With r²SCAN, we obtain for H_{i} in Al2Co in Fd-3m a binding energy of one added H atom of -0.02 eV, a volume that one added H atom takes up of 2.5 Å³ and a change of the cell's net moment with one H atom added of 0.00 μB.

Calculations on H_{i} in Sn4Pd3 in C2/m with r²SCAN yield a binding energy of one added H atom of -0.63 eV, a volume that one added H atom takes up of 7.5 Å³ and a change of the cell's net moment with one H atom added of 0.00 μB.

Calculations on H_{i} in SnPd7P2 in I4/mmm with r²SCAN (remark: in a cell of 20 atoms) yield a binding energy of one added H atom of -0.64 eV and a volume that one added H atom takes up of 5.1 Å³.

With r²SCAN+rVV10, we obtain for interstitial H in Sc5SbTe5 in C2/m a binding energy of one added H atom of -0.59 eV, a volume that one added H atom takes up of 5.6 Å³ and a change of the cell's net moment with one H atom added of 0.00 μB.

Calculations on interstitial H in Mg3Rh in P63cm with r²SCAN yield a binding energy of one added H atom of 0.33 eV, a volume that one added H atom takes up of 2.8 Å³ and a change of the cell's net moment with one H atom added of 0.00 μB.

With r²SCAN, we obtain for interstitial H in Mo4N3 in Imm2 (remark: in a cell of 14 atoms) a binding energy of one added H atom of -0.31 eV and a volume that one added H atom takes up of 1.6 Å³.

With r²SCAN, we obtain for H_{i} in ZrGdP in I4/mmm a binding energy of one added H atom of 0.74 eV, a volume that one added H atom takes up of 3.2 Å³ and a change of the cell's net moment with one H atom added of 0.24 μB.

With r²SCAN, we obtain for H_{i} in Pt2Si in I4/mmm a binding energy of one added H atom of -1.21 eV, a volume that one added H atom takes up of 4.1 Å³ and a change of the cell's net moment with one H atom added of 0.00 μB.

With r²SCAN, we obtain for interstitial H in LaMgGeSi in I41/amd a binding energy of one added H atom of 0.29 eV, a volume that one added H atom takes up of -1.1 Å³ and a change of the cell's net moment with one H atom added of 0.00 μB.

Calculations on H_{i} in VS in P6_3/mmc with r²SCAN yield a binding energy of one added H atom of -1.69 eV, a volume that one added H atom takes up of 1.6 Å³ and a change of the cell's net moment with one H atom added of 1 μB.

With r²SCAN+rVV10, we obtain for interstitial H in LaSb2 in Cmce a binding energy of one added H atom of -0.29 eV, a volume that one added H atom takes up of 4.1 Å³ and a change of the cell's net moment with one H atom added of 0.00 μB.

With r²SCAN, we obtain for H_{i} in Mg12La in I4/mmm a binding energy of one added H atom of 0.08 eV, a volume that one added H atom takes up of 1.4 Å³ and a change of the cell's net moment with one H atom added of 0.00 μB.

With r²SCAN, we obtain for interstitial H in Cu7Zn4Ge in P-1 a binding energy of one added H atom of -0.70 eV, a volume that one added H atom takes up of 4.3 Å³ and a change of the cell's net moment with one H atom added of 0.00 μB.

With r²SCAN, we obtain for H_{i} in Al8Cu4Pr in I4/mmm (remark: 4f moments left out) a binding energy of one added H atom of -0.66 eV, a volume that one added H atom takes up of 1.6 Å³ and a change of the cell's net moment with one H atom added of 0.00 μB.

With r²SCAN, we obtain for interstitial H in V2C in Pbcn a binding energy of one added H atom of 0.55 eV, a volume that one added H atom takes up of 0.6 Å³ and a change of the cell's net moment with one H atom added of 0.00 μB.

Calculations on H_{i} in Ir4Ca3Si4 in I-43m with r²SCAN yield a binding energy of one added H atom of -0.15 eV, a volume that one added H atom takes up of 2.5 Å³ and a change of the cell's net moment with one H atom added of 0.00 μB.

Calculations on H_{i} in B20 CoSi in P2_13 with r²SCAN yield a binding energy of one added H atom of -1.00 eV, a volume that one added H atom takes up of 2.6 Å³ and a change of the cell's net moment with one H atom added of 0.00 μB.

With r²SCAN, we obtain for H_{i} in D03 Mg3La (remark: in a cell of 8 atoms) a binding energy of one added H atom of 0.29 eV and a volume that one added H atom takes up of -0.8 Å³.

Calculations on H_{i} in RhNb3 in Pm-3n with r²SCAN yield a binding energy of one added H atom of 0.02 eV, a volume that one added H atom takes up of 2.7 Å³ and a change of the cell's net moment with one H atom added of 0.00 μB.

With r²SCAN, we obtain for interstitial H in wurtzite GaN in P63mc a binding energy of one added H atom of -2.72 eV, a volume that one added H atom takes up of 9.3 Å³ and a change of the cell's net moment with one H atom added of 0.97 μB.

Calculations on interstitial H in Ta2NbC2 in C2/c with r²SCAN yield a binding energy of one added H atom of 0.43 eV, a volume that one added H atom takes up of 0.0 Å³ and a change of the cell's net moment with one H atom added of 0.00 μB.

Calculations on interstitial H in Zr2CuAs in P21/m with r²SCAN yield a binding energy of one added H atom of 0.76 eV, a volume that one added H atom takes up of 0.4 Å³ and a change of the cell's net moment with one H atom added of 0.00 μB.

With r²SCAN, we obtain for H_{i} in Mg5La3 in Cmmm a binding energy of one added H atom of 1.09 eV and a volume that one added H atom takes up of -24.9 Å³.

With r²SCAN, we obtain for interstitial H in Zr4GaC2 in Cmcm a binding energy of one added H atom of 1.08 eV, a volume that one added H atom takes up of 1.2 Å³ and a change of the cell's net moment with one H atom added of 0.00 μB.